Computed values

optB88-vdW predicts that BaCu2As2 (space group I4/mmm) has an E_f of -0.6 eV/atom.

CHGNet 0.3.0 (machine-learned potential) predicts that γ-copper(I) chloride (initialized as B3 (zinc blende)) has a Debye characteristic temperature from elastic data of 142.9 K. In the lab, it shows a Debye temperature of 240 K (sphalerite, 300 K).